a Ga vacancy near the interface of pseudomorphic Al0.5Ga0.5N on GaN(0001), 6.2 Å into the GaN from interface 1, the Ga face, (0001), of GaN against Al0.5Ga0.5N, at a site bonded to 4 N / HSE (remark: one site in one model; this method missed its lab check) / defect transition level above the valence band of GaN for charge -2 → -3, without lattice relaxation after the transition: 2.92 eV / E_relax after vertical transition (-2 → -3): 0.69 eV / defect transition level above the valence band of GaN for charge -3 → -2, without lattice relaxation after the transition: 1.69 eV / E_relax after vertical transition (-3 → -2): 0.53 eV / configuration-coordinate difference ΔQ between the -2 and -3 charge states: 1.8 amu^½ Å